First-principles data

[PBEsol] BaGe3Ir [I4mm, #107], Si atom occupying a Ge lattice site (Si_Ge) (4-fold site), substitution level 1/15: density of states N(E) averaged over approximately EF ± 0.4 eV = 0.389 states/eV per atom
[LDA] Cu4La2MgSi3 [P-4m2, #115]: density of states N(E) averaged over approximately EF ± 0.4 eV = 0.432 states/eV per atom